Calculated properties

The (10-10) surface of Ga3PAs2 [P63mc] (10.2 Å film) was studied in PBEsol, where its IP equals 4.93 eV.